Calculated properties

PdRhYSi$_2$ in I$\bar{4}$m2 by r2SCAN meta-GGA => closest Si–Si contact distance 2.36 angstrom, minimum Pd–Si interatomic distance 2.43 angstrom, minimum Rh–Si interatomic distance 2.43 angstrom, minimum Y–Si interatomic distance 3.10 angstrom
Ni$_6$Gd$_3$Si$_2$ in Im$\bar{3}$m by r2SCAN meta-GGA => average Bader volume per Gd atom 17.6 Å3, average Bader volume per Ni atom 13.5 Å3, average Bader volume per Si atom 16.6 Å3
Sr2FeAs2O6 in C2/m by r²SCAN+U => G-modulus 32.9 GPa, E 83.8 GPa, Poisson's ratio 0.27, D$_{calc}$ 5.04 g/cc, B 58.5 GPa, Ranganathan–Ostoja-Starzewski anisotropy index 2.8
K3TlBi2S6 in C2/m by r²SCAN+rVV10 shifted to the HSE06 gap => calculated E$_{onset}$ − E$_g$ 0.29 eV, energy at which direct absorption first reaches 10 per micrometre 2.36 eV, direct absorption coefficient at 589 nm 0.035 per μm, ideal solar cell efficiency for a 0.5 μm thick absorber with direct absorption only 15.9 %
Ti$_4$AlS$_8$ in R$\bar{3}$m by r2SCAN meta-GGA => cell volume per atom 18.4 Å^3/atom
Pd$_4$RhSr$_2$Sb$_3$ in P$\bar{4}$m2 by r2SCAN meta-GGA => Sb 5p orbital occupancy per atom 3.7, DOS-weighted average of E − E$_F$ over occupied Sb 5p states -3.41 eV
Li3YTe3 in R-3 by HSE06 hybrid DFT => calculated min. direct gap 2.98 eV, calculated SOC-corrected band gap 2.26 eV, calculated direct gap E$_g$,dir with spin-orbit coupling included 2.80 eV
C$_{15}$H$_{17}$N$_3$O$_3$ in P$\bar{1}$ by HSE06 hybrid DFT => calculated min. direct gap 4.69 eV, calculated SOC-corrected band gap 4.68 eV